Calculated properties

Crystal  Space group  Method  Result
CdBeS$_2$  Pna2$_1$  HSE06  average volume per atom 19.1 Å3/atom
W4Mo  I4/m  r2SCAN  G 153 GPa; Young modulus 395 GPa